Calculated properties

Ga$_{5}$PAs$_{4}$ (No. 160) by LDA => calculated bandgap 0.67 eV; vs measured: GaP0.2As0.8 (alloy, F-43m): band gap 1.67 eV (polycrystal, 1e+17 carriers per cm³, 300 K, direct, electroreflectance)
w-boron nitride, ε$_{biax}$ = -1% in the (11-20) plane by PW91 => calculated bandgap 5.26 eV; vs measured: unstrained BN (hexagonal, P63/mmc): band gap 6.4 eV (approximate)
cubic aluminium phosphide by GW (G0W0@PBE) => calculated bandgap 2.34 eV; vs measured: band gap 2.5 eV (sphalerite, 298 K)
AuCu$_{3}$Sn$_{4}$ (No. 10), ε$_{biax}$ = +1.5% in the (001) plane by r²SCAN => calculated bandgap 0.00 eV